At the r2SCAN with HSE06 band edges level, N on O's site in Bi4Ti3O12 (space group Pc) (site 2a at 0.36 0.48 1.0) shows a transition level above valence band (+3/+2) of 0.89 eV and a transition level below conduction band (+3/+2) of 2.94 eV. At the HSE06 level, a Ge interstitial (Ge_i) in rutile GeO2 (remark: further charges may be stable) shows a transition level above valence band (+4/+2) of 2.35 eV, a transition level below conduction band (+4/+2) of 1.41 eV, a transition level above valence band (+2/+1) of 3.67 eV, a transition level below conduction band (+2/+1) of 0.09 eV, a transition level above valence band (+1/0) of 3.74 eV and a transition level below conduction band (+1/0) of 0.02 eV. According to HSE06, Br on Se's site in InSbSe (space group Cm) (site 2a at 0.89 0 0.22) (remark: further charges may be stable) has a transition level above valence band (+1/-1) of 1.39 eV and a transition level below conduction band (+1/-1) of 0.12 eV. According to r2SCAN with HSE06 band edges, Mg on Al's site in GaAl3O6 (space group P-1) (site 2i at 0.32 0.08 0.68) (remark: further charges may be stable) has a transition level above valence band (0/-1) of 1.40 eV and a transition level below conduction band (0/-1) of 4.36 eV. At the HSE06 level, an Al dopant on a Zn site (Al_Zn) in orthorhombic Zn2VN3 (space group Cmc21) (remark: further charges may be stable) shows a transition level above valence band (+1/0) of 2.23 eV and a transition level below conduction band (+1/0) of 0.12 eV. According to DD-RSH-CAM, a P vacancy (VP) in black ZnP2 (atomic position 4e: 0.38, 0.57, 0.72) (remark: further charges may be stable) has a transition level above valence band (+1/0) of 0.57 eV, a transition level below conduction band (+1/0) of 0.89 eV, a transition level above valence band (0/-1) of 1.00 eV and a transition level below conduction band (0/-1) of 0.46 eV. According to r2SCAN with HSE06 band edges, an O vacancy (VO) in monoclinic BaBiO3 (space group C2/m) (8j, frac. coords. 0.04 0.26 0.3) (remark: further charges may be stable) has a transition level above valence band (+2/+1) of 0.67 eV, a transition level below conduction band (+2/+1) of 0.01 eV, a transition level above valence band (+1/0) of 0.68 eV and a transition level below conduction band (+1/0) of 0.00 eV. According to r2SCAN+rVV10 with HSE06 band edges, interstitial Rb in hexagonal Rb3Sb (space group P63/mmc) has a transition level above valence band (+1/0) of 0.63 eV and a transition level below conduction band (+1/0) of 0.02 eV. According to r2SCAN with HSE06 band edges, F on O's site in Zn2BeO3 (space group Imm2) (site 2b at 0 0.5 0.3) has a transition level above valence band (+1/0) of 3.52 eV and a transition level below conduction band (+1/0) of 0.06 eV. At the HSE06 level, Li on Mg's site in MgCd4Te5 (space group I-4m2) shows a transition level above valence band (+1/0) of 0.07 eV, a transition level below conduction band (+1/0) of 1.79 eV, a transition level above valence band (0/-1) of 0.07 eV and a transition level below conduction band (0/-1) of 1.79 eV. According to r2SCAN+rVV10 with HSE06 band edges, a Sb interstitial (Sb_i) in monoclinic YSbS3 (space group P21/m) (remark: further charges may be stable) has a transition level above valence band (+3/+1) of 0.65 eV and a transition level below conduction band (+3/+1) of 0.74 eV. At the HSE06 level, Nd vacancy in BaNdGaO4 (space group P212121) (remark: 4f levels left out) shows a transition level above valence band (+3/+2) of 0.62 eV and a transition level below conduction band (+3/+2) of 4.85 eV. According to DD-RSH-CAM, an I dopant on a Se site (ISe) in ternary skutterudite Rh2Ge3Se3 (space group R-3) (18f site, fractional coordinates 0.02, 0.19, 0.33) has a transition level above valence band (+1/0) of 0.84 eV and a transition level below conduction band (+1/0) of 0.04 eV. According to DD-RSH-CAM, interstitial H in HgCdTe2 (space group P-4m2) has a transition level above valence band (+1/0) of 0.96 eV and a transition level below conduction band (+1/0) of 0.00 eV. According to HSE06, a Fe-for-Dy substitution in rhombohedral RbDyS$_2$ (space group #166) (remark: 4f levels left out) has a transition level above valence band (+3/+1) of 0.06 eV, a transition level below conduction band (+3/+1) of 3.14 eV, a transition level above valence band (+1/0) of 0.06 eV, a transition level below conduction band (+1/0) of 3.13 eV, a transition level above valence band (0/-1) of 1.48 eV and a transition level below conduction band (0/-1) of 1.72 eV. At the r2SCAN with HSE06 band edges level, a N dopant on a Sb site (NSb) in tetragonal Hf2ZrPt4Sb4 (space group I-42m) (atomic position 4e: 0, 0, 0.27) (remark: further charges may be stable) shows a transition level above valence band (-1/-2) of 0.46 eV and a transition level below conduction band (-1/-2) of 1.01 eV. According to r2SCAN with HSE06 band edges, a H interstitial (H_i) in orthorhombic Ca5Al2P6 (space group Pbam) (remark: further charges may be stable) has a transition level above valence band (+1/-1) of 0.59 eV and a transition level below conduction band (+1/-1) of 0.60 eV. According to DD-RSH-CAM, an O vacancy (VO) in orthorhombic Sr2Ta2O7 (space group Cmcm) (8f site, fractional coordinates 0, 0.21, 0.01) (remark: further charges may be stable; The perfect crystal gains by a distortion that a defect or a carrier set off in another calculation, so it is probably unstable at 0 K, and these numbers are for the undistorted form) has a transition level above valence band (+2/+1) of 4.97 eV and a transition level below conduction band (+2/+1) of 0.80 eV. At the DD-RSH-CAM level, an O vacancy (VO) in monoclinic La2Zr2O7 (space group C2/m) (Wyckoff 2c, x = 0, y = 0, z = 0.5) shows a transition level above valence band (+2/+1) of 4.58 eV, a transition level below conduction band (+2/+1) of 2.62 eV, a transition level above valence band (+1/0) of 5.38 eV, a transition level below conduction band (+1/0) of 1.82 eV, a transition level above valence band (0/-1) of 6.55 eV and a transition level below conduction band (0/-1) of 0.65 eV. At the HSE06 level, an O vacancy (VO) in rhombohedral Ag2Ta4O11 (space group R-3c) (36f site, fractional coordinates 0.03, 0.28, 0.53) (remark: further charges may be stable) shows a transition level above valence band (+2/0) of 2.86 eV and a transition level below conduction band (+2/0) of 1.27 eV. According to HSE06, Dy on Au's site in Au3NbTe4 (space group P-43m) (remark: 4f levels left out) has a transition level above valence band (+2/+1) of 0.22 eV, a transition level below conduction band (+2/+1) of 1.36 eV, a transition level above valence band (+1/0) of 0.82 eV and a transition level below conduction band (+1/0) of 0.76 eV. At the DD-RSH-CAM level, a Dy-for-Cu substitution in orthorhombic Rb$_2$CuTaSe$_4$ (space group #70) (remark: 4f levels left out) shows a transition level above valence band (+2/+1) of 0.76 eV, a transition level below conduction band (+2/+1) of 3.07 eV, a transition level above valence band (+1/0) of 1.62 eV, a transition level below conduction band (+1/0) of 2.21 eV, a transition level above valence band (0/-1) of 3.16 eV and a transition level below conduction band (0/-1) of 0.67 eV. At the HSE06 level, a Cd-on-In antisite (CdIn) in rhombohedral CdIn4As4S (space group R3m) (position 3a, x/a = 0, y/b = 0, z/c = 0.4) shows a transition level above valence band (0/-1) of 0.04 eV and a transition level below conduction band (0/-1) of 0.44 eV. At the r2SCAN with HSE06 band edges level, a N dopant on an O site (NO) in schafarzikite-type ZnSb2O4 (8g (0.18, 0.68, 0.25)) shows a transition level above valence band (+3/+2) of 0.33 eV, a transition level below conduction band (+3/+2) of 3.30 eV, a transition level above valence band (0/-1) of 1.27 eV and a transition level below conduction band (0/-1) of 2.35 eV.